| formula | symmetry | functional | transverse speed of sound in a polycrystal [km/s] | elastic Debye temperature [K] |
|---|---|---|---|---|
| ordered Mg0.5Cd0.5Se0.75S0.25 | Cm | PET-OMAD-S (machine-learned potential) | 1.786 | 201.8 |